Calculated properties

compound, symmetry, system, theory, net Bader charge on O in the ground state [e], change in O Bader charge relative to the perfect crystal [e]
quartz (silicon dioxide), P3₂21, "P–B defect pair (P_Si–B_Si), charge 0, atom: O with 1 P at 1.46 Å, 1.5 Å from the defect", r2SCAN, -1.47, 0.15